First-principles data

rev-vdW-DF2 run on reaction Ir(CH2CHCH2)3(g) + Al(C2H5)3(g) → IrAl(s) + 15/2 C2H4(g) (remark: this method missed its lab check, putting depositions too far uphill) finished: electronic energy of reaction = 0.64 eV, reaction free energy ΔG(T = 200 °C, pi = 1 bar for each gas) = -3.64 eV, reaction free energy ΔG(T = 300 °C, pi = 1 bar for each gas) = -4.46 eV, reaction free energy ΔG(T = 400 °C, pi = 1 bar for each gas) = -5.26 eV